crystal; system; method; remark; result
HCHO(ads) → CH2(ads) + O(ads) on Ir(111) at a F precoverage of 13.6 nm⁻²; lateral cell area: 1.03 nm²; r²SCAN+rVV10//rev-vdW-DF2; "the same calculation in rev-vdW-DF2 missed its lab check on clean surfaces' barriers; the barrier may be too high, as the path starts above the reactants' lowest state"; "activation energy from the adsorbed reactant 1.68 eV; Ea,rev (from separately adsorbed products) 0.24 eV"
CCHCCH2O* → CCHCCHO* + H* on Ru(10-11); -; rev-vdW-DF2; this method missed its lab check; activation energy from the adsorbed reactant 0.42 eV
the reaction SiOH* → OH* + Si* on Si-terminated Mo5Si3(110); -; optB88-vdW//rev-vdW-DF2; the same calculation in rev-vdW-DF2 missed its lab check; activation energy from the adsorbed reactant 1.05 eV
surface dissociation step NCCN(ad) → 2 CN(ad) on molybdenum(110); -; r²SCAN+rVV10//rev-vdW-DF2; the same calculation in rev-vdW-DF2 missed its lab check; activation energy from the adsorbed reactant 0.44 eV
the reaction Rh(acac)(CO)2* → Rh(CO)2* + acac* on Rh(111); acac: acetylacetonate; optB88-vdW//rev-vdW-DF2; "the same calculation in rev-vdW-DF2 missed its lab check; the barrier may be too low, as DFT didn't follow the whole path; DFT didn't follow the whole path"; "activation energy from the adsorbed reactant 0.98 eV; ETS relative to the gas-phase reactant -2.29 eV"
the reaction CH3CHCH2N(CH3)CH3* → CH3CHCHN(CH3)CH3* + H* on Al-terminated θ-CuAl2(001); -; r²SCAN+rVV10//rev-vdW-DF2; the same calculation in rev-vdW-DF2 missed its lab check; activation energy from the adsorbed reactant 1.50 eV
AlH3I(ads) → AlH3(ads) + I(ads) on Al-terminated Al3Ta(110); -; rev-vdW-DF2; this method missed its lab check; activation energy from the adsorbed reactant 0.13 eV
CH3C(O)2N* → CH3C(O)O* + N* on Cu(111); -; rev-vdW-DF2; this method missed its lab check; activation energy from the adsorbed reactant 0.28 eV
Al(CH3)Br2(ads) → Al(CH3)Br(ads) + Br(ads) on Al-terminated Al3Ti(110); -; rev-vdW-DF2; this method missed its lab check; "activation energy from the adsorbed reactant 0.13 eV; ETS relative to the gas-phase reactant -1.74 eV"
CH3O(ads) → HCHO(ads) + H(ads) on Si-terminated PtSi(011) (axes b < a < c); -; RPBE//rev-vdW-DF2; -; activation energy from the adsorbed reactant 1.44 eV
C2H4* dissociation to CH2CH* + H* on the CoSi(100) surface exposing both Co and Si; -; optB88-vdW//rev-vdW-DF2; the same calculation in rev-vdW-DF2 missed its lab check; "activation energy from the adsorbed reactant 1.11 eV; ETS relative to the gas-phase reactant -0.16 eV"
SiCl3(ads) → SiCl2(ads) + Cl(ads) on Si-terminated NiSi2(111); -; r²SCAN+rVV10//rev-vdW-DF2; the same calculation in rev-vdW-DF2 missed its lab check; activation energy from the adsorbed reactant 1.01 eV
elementary step Mo(NH3)F2* → MoF2* + NH3* on the Mo/N termination of β-Mo2N(001); -; rev-vdW-DF2; this method missed its lab check; activation energy from the adsorbed reactant 0.67 eV
reaction Al(dmap)(CH3)2* → Al(dmap)(CH3)* + CH3* on Al/Ni-terminated NiAl(110); dmap: 1-dimethylamino-2-propoxide; RPBE//rev-vdW-DF2; the reactant is unbound in this method, so this means little; activation energy from the adsorbed reactant 0.34 eV
the reaction SiHCl2* → SiCl2* + H* on Si-terminated TaSi2(10-12); -; r²SCAN+rVV10//rev-vdW-DF2; the same calculation in rev-vdW-DF2 missed its lab check; activation energy from the adsorbed reactant 0.27 eV
reaction Ru(dmbd)(CO)3* → Ru(dmbd)(CO)2* + CO* on Al-terminated RuAl(100); dmbd: 2,3-dimethylbutadiene; r²SCAN+rVV10//rev-vdW-DF2; the same calculation in rev-vdW-DF2 missed its lab check; "activation energy from the adsorbed reactant 0.74 eV; ETS relative to the gas-phase reactant -0.50 eV"
reaction Ni(acac)* → Ni(CH3C(O)CHC(CH2)O)* + H* on Ni(111); acac: acetylacetonate; optB88-vdW//rev-vdW-DF2; the same calculation in rev-vdW-DF2 missed its lab check; activation energy from the adsorbed reactant 0.60 eV
SiCl3CH2CHCH2* dissociation to SiCl2CH2CHCH2* + Cl* on the NiSi(111) surface exposing both Ni and Si; -; rev-vdW-DF2; this method missed its lab check; "activation energy from the adsorbed reactant 0.75 eV; ETS relative to the gas-phase reactant -1.04 eV"
CH3C(CH2)C(CH2)CH2* dissociation to CH2C(CH2)C(CH2)CH2* + H* over the Ru/Si-terminated CsCl-type RuSi(110) slab; -; rev-vdW-DF2; this method missed its lab check; activation energy from the adsorbed reactant 0.92 eV
HCHO(ads) → CH2(ads) + O(ads) on Si-terminated CoSi2(111); -; optB88-vdW//rev-vdW-DF2; the same calculation in rev-vdW-DF2 missed its lab check; "activation energy from the adsorbed reactant 0.54 eV; ETS relative to the gas-phase reactant -0.69 eV"
dissociation of SiIN(C(CH3)(NCH3))(CH3)* into SiN(C(CH3)(NCH3))(CH3)* and I* on Ni-terminated δ-Ni2Si(100) (cell axes b < a < c); -; r²SCAN+rVV10//rev-vdW-DF2; "the same calculation in rev-vdW-DF2 missed its lab check; an adsorbate has partly split"; activation energy from the adsorbed reactant 0.06 eV
reaction TiN* → Ti* + N* on N/Ti-terminated TiN(100); -; r²SCAN+rVV10//rev-vdW-DF2; the same calculation in rev-vdW-DF2 missed its lab check; activation energy from the adsorbed reactant 3.18 eV
surface reaction CoH(PF3)_ads → CoH_ads + PF3_ads over Co(0001); -; optB88-vdW//rev-vdW-DF2; "the same calculation in rev-vdW-DF2 missed its lab check; a ligand is bound by another atom than usual"; activation energy from the adsorbed reactant 0.47 eV
SiI3CH3_ad → SiI2CH3_ad + I_ad on TiSi2(021) (C49 phase, Si termination, axes b > c > a); -; r²SCAN+rVV10//rev-vdW-DF2; the same calculation in rev-vdW-DF2 missed its lab check; "activation energy from the adsorbed reactant 0.10 eV; ETS relative to the gas-phase reactant -0.42 eV"
the reaction SiBrI* → SiBr* + I* on Si-terminated tetragonal MoSi2(112); -; rev-vdW-DF2; this method missed its lab check; activation energy from the adsorbed reactant 0.05 eV